Simulation summary

WC run on Sr2CoPt3Si4 (P-4m2) finished: net moment = 0.1 μB/atom
PET-OMat-S (machine-learned potential) run on FePd₄Ni₄ (No. 139) (remark: without LO-TO splitting) finished: top optical phonon = 240 cm-1